Calculated properties

crystal; space group; system; functional; ionization potential [eV]
(11-20) Hg₂SeTe surface; R3m; 9.0 Å film; GGA-PBEsol; 5.1